Calculated properties

According to a mean-field microkinetic model on r²SCAN+rVV10//rev-vdW-DF2 (worse than guessing on published processes), two-step (AB) thermal ALD of Ru on single-crystal Ru(0001), A = RuH2(PF3)4, B = (CH3)3CNH2 (doses: 10 Pa for 2 s then 100 Pa for 10 s, with 5 s purges) (remark: this model missed its lab check; no growth of Ru, with solid C favoured; that may be false, as this functional puts deposition too far uphill) has a net areal density of Ru atoms added per cycle at 300 °C of 0.00 atoms/nm².
At the r²SCAN+rVV10 level, ClF3 adsorbed on hydroxylated β-Ga2O3(010) with 5.8 terminal OH and 5.8 bridging OH per nm² (adsorbed as the whole molecule, 0.73 per square nanometre) (remark: partly dissociated, with a bond stretched by over 18%; at best metastable, as a reacted form is lower in r2SCAN+rVV10) shows a shortest bond from adsorbate Cl to surface O of 1.98 Å, a shortest bond from adsorbate F to surface Ga of 1.93 Å and a largest-magnitude change in Cl-F bond length on adsorption (signed) of 0.406 Å.